First-principles data

[DFT-PBEsol] Cu2P, (111) film, about 12 Å thick, with Pd for the outermost Cu: mean NN distance = 2.329 Å, separation of the outermost nuclei along the surface normal = 10.81 Å, distance from a substituted site to the nearest host atom in the film = 2.332 Å
[DFT-PBEsol] PtNi2Cu3 (P-6m2, #187), (11-20) surface plane, 6.4 Å film: average DOS within approximately ±0.2 eV of the Fermi level = 1.100 states/eV per atom, near-EF spin polarization = -42.19 %, maximum atom-resolved spin moment = 0.508 μB
[DFT-PBEsol] Pt2NiAg (P4/mmm, #123), (110) surface plane, 7.7 Å film: work function Φ = 5.19 eV
[PBEsol+U] CaHfV2O8 (I-4m2, #119): electron effective mass = 0.98 m_e